Simulation summary

According to LDA, GaInO3 [P63/mmc] (+0.8% biaxial strain in the (0001) plane) has a mean electron effective mass of 0.20 electron masses.